monolayer GeSe in the SnS structure, at -4% biaxial strain, in a form with the cell's two metals shifted opposite ways, on the polar form's lattice by r²SCAN+rVV10 (remark: not checked against measurements; the gap closes away from the polar form, so it's sensitive to the k-mesh) → energy relative to the polar form 215.08 meV per 4-atom cell